Computed values

(10-11)-oriented Ag2Al3 surface in R-3m, 7.6 Å thin film
functional: r²SCAN
WF: 4.30 eV

CoPt4Zn in P4/mmm, (110) surface, 7.7 Å film
functional: r²SCAN
density of states within about 0.2 eV of the Fermi energy: 0.709 states/eV per atom
spin polarization ratio near the Fermi energy: -23.80 %
maximum atom-resolved spin moment: 2.282 μB

U2AsN2 in P-3m1, neutral U vacancy, 30-atom cell
functional: GGA-PBEsol
density of states within about 0.4 eV of the Fermi energy: 1.516 states/eV per atom
spin polarization ratio near the Fermi energy: 50.49 %
total magnetization of the cell: 10.96 μB
maximum atom-resolved spin moment: 1.019 μB

Y2CSe in P63/mmc, As-for-C substitution (AsC), site fraction 1/8
functional: r²SCAN
unit-cell edge length a: 3.810 Å
c-axis lattice parameter: 13.29 Å
average nearest-neighbor distance at the 6-coordinate dopant site: 2.737 Å
change in average atomic volume: 2.643 %

W3MoS8 in Pm, two-dimensional structure, 2-layer slab
functional: r2SCAN+rVV10
remark: doubtful
E_vac − E_VBM: 5.57 eV

Na2ScSbSe4 in P2/m
functional: SG4
bulk modulus: 43 GPa

SrPtSb in P-6m2, neutral H interstitial (H_i), 24-site supercell
functional: GGA-PBEsol
density of states within about 0.4 eV of the Fermi energy: 0.487 states/eV per atom

Ta4GaSe4S4 in F-43m
functional: r2SCAN+SOC
calculated E_g: 0.00 eV

(010)-oriented NbSn surface in Cmcm, 10.2 Å thin film
functional: HSE06
calculated E_g: 0.00 eV

(11-20)-oriented BaCaS2 surface in P63/mmc, 10.4 Å thin film
functional: r²SCAN
E_vac − E_CBM: 1.51 eV

Sr2CaCu2 in P4/mbm, neutral Ar interstitial (Ar_i), pure-element reservoirs, 30-atom supercell
functional: PET-OMat-S (machine-learned potential)
energy of formation: 0.69 eV

MgCo2V2O8 in C2/m, Ge-for-vanadium substitution (Ge_V), site fraction 1/4
functional: HLE16
total magnetization of the cell: 13 μB
maximum atom-resolved spin moment: 2.692 μB

(0001)-oriented SnTe2 surface in P-3m1, 11.3 Å thin film
functional: HSE06
WF: 5.07 eV

TiNbZnSn in Pmmm, neutral antisite Sn on the Zn sublattice (SnZn), 32-site supercell
functional: r2SCAN+SOC
density of states within about 0.4 eV of the Fermi energy: 0.470 states/eV per atom

CsK2I3 in I4/mmm
functional: HSEsol
elastic stiffness c44: 2.94 GPa
Poisson's ratio from the Hill-averaged bulk and shear moduli: 0.294
polycrystalline P-wave velocity: 2.323 km s⁻¹
polycrystalline transverse sound velocity: 1.255 km s⁻¹
Debye temperature from elastic wave velocities: 114.6 K

Mg3Au2Ag2 in C2/m, In-for-Mg substitution (InMg) (next to 2 Ag, 6 Au and 6 Mg), site fraction 1/12
functional: r²SCAN
substitution energy: 0.57 eV

GaMoO4F in P4/nmm
functional: r²SCAN
formation enthalpy: -2.25 eV atom⁻¹

CaPd4In2, (100)-oriented film, thickness ≈ 8 Å, indices referred to the ordered cell, Tl substituted for the outermost In
functional: GGA-PBEsol
average nearest-neighbor distance: 2.746 Å
thickness excluding van der Waals radii: 6.701 Å
distance from a substituted site to the nearest host atom in the film: 2.830 Å

rock-salt AlN, Ag-for-Al substitution (AgAl), site fraction 1/27
functional: HSE06
calculated largest eigenvalue gap in the neighborhood of the Fermi level: 3.679 eV
calculated highest occupied to lowest unoccupied eigenvalue gap: 1.142 eV
total magnetization of the cell: 2 μB
maximum atom-resolved spin moment: 0.706 μB
expt.: AlN (phase not stated): band gap = 6.08 eV (2 K, strain-free, from free exciton energies)

Tl2ReCl2Br4 in C2/m, (001) surface, 17.7 Å film
functional: optB88-vdW
remark: not the ground state
maximum atom-resolved spin moment: 2.238 μB

SrUSe2O8 in P-1, neutral O vacancy (VO) (site 2 of 8), pure-element reservoirs, 24-atom supercell
functional: SevenNet-0 (machine-learned potential)
energy of formation: 2.98 eV

(110)-oriented Ir3Se2Te4 surface in C2/m, 15.4 Å thin film
functional: GGA-PBEsol
density of states within about 0.2 eV of the Fermi energy: 0.340 states/eV per atom

YPt2Ge in P63/mmc
functional: r2SCAN+SOC
remark: doubtful: it includes the strain energy of another functional's geometry
formation enthalpy: -1.01 eV atom⁻¹

Nb4FeP in P4/mcc, neutral antisite P on the Fe sublattice (PFe), pure-element reservoirs, 24-atom supercell
functional: PET-OMat-S (machine-learned potential)
energy of formation: -2.34 eV